Calculated properties

an adatom of Au on the S face on free-standing monolayer WSSe (Janus 2H) / HSE06 (remark: not checked against measurements) / E_f(q = 0), μ_Au = μ(fcc Au) 2.51 eV
substitutional SH on the Te site in a freestanding 2H-MoTe₂ monolayer / rev-vdW-DF2 (remark: not checked against measurements) / formation energy when neutral (from α-S, H2 gas and solid Te) -0.14 eV
tellurium adatom on a free-standing trigonal-prismatic (2H) WS₂ monolayer / HSE06 (remark: not checked against measurements) / E_f(q = 0), referenced to bulk Te 1.64 eV
an adatom of C on free-standing monolayer 1T-SnS2 / HSE06 (remark: the same atoms are lower as another defect; not checked against measurements) / formation energy when neutral (from graphite) 4.57 eV
tantalum atom replacing molybdenum in a free-standing 2H-MoSe₂ monolayer / rev-vdW-DF2 (remark: not checked against measurements) / formation energy in the neutral charge state with bulk bcc Ta and bcc Mo as references -0.20 eV
Se_N defect in a freestanding h-BN monolayer / r2SCAN+rVV10 (remark: depends on the cell's size; not checked against measurements) / formation energy when neutral (from solid Se and N2 gas) 5.75 eV
N on Se's site beside N on Se's site in the same plane in free-standing monolayer 2H-WSe2 / HSE06 (remark: a lower bound, as the guest's own compounds aren't counted; not checked against measurements) / neutral dopant formation energy in W-rich conditions with N₂(g) as the N reference 1.02 eV / neutral dopant formation energy in Se-rich conditions with N₂(g) as the N reference 2.97 eV
C on S's site beside a vacancy of S across the layer in free-standing monolayer 2H-MoS2 / HSE06 (remark: not checked against measurements) / formation energy when neutral (from graphite and α-S) 5.57 eV